First-principles data

compound & space group & theory & remark & θ$_{D}$ from the mean sound velocity [K] \\
\hline
Cr$_{5}$Al & No. 12 & PBEsol & - & 604.8 \\
SiGe & No. 186 & r2SCAN & - & 476.2 \\
YGa$_{3}$Al$_{2}$N$_{6}$ & No. 21 & r2SCAN & - & 562.2 \\
TiFeNiGa & F-43m & PBEsol & not the ground state & 419.6 \\
Ir$_{6}$Cu$_{3}$AlIn$_{2}$ & No. 12 & r2SCAN & - & 280.4 \\
BaPb2Te3 & P-3m1 & PBEsol & - & 175.3 \\
CdTiGa$_{2}$ & No. 123 & r2SCAN & - & 346.9 \\
Li$_{2}$HgSiSe$_{4}$ & No. 121 & PBEsol & - & 197.2 \\
Au$_{6}$CdBi & No. 25 & PBEsol & - & 136.6 \\
SnSi3CGe3 & P3m1 & GFN1-xTB (tight binding) & - & 334.6 \\
Pd$_{2}$Ga & No. 12 & PBEsol & - & 294.2 \\
HfPd$_{2}$O$_{6}$ & No. 162 & vdW-DF & - & 491.7 \\